DFT results

compound & space group & theory & normalized volume derivative of the magnetic moment, (V/M)(dM/dV) & hydrostatic bulk modulus [GPa] \\
\hline
TiZnSb (titanium zinc antimonide) & P4/nmm, no. 129 & r²SCAN & 4.05 & 86.8 \\
intermetallic NiPt6Sn & P4/mmm, no. 123 & r²SCAN & 1.06 & 225 \\
intermetallic Cr3Pd12Zn & P4/mmm, no. 123 & r²SCAN & 0.57 & 169 \\
CoPt5P & P4/mmm & r²SCAN & 0.24 & 235 \\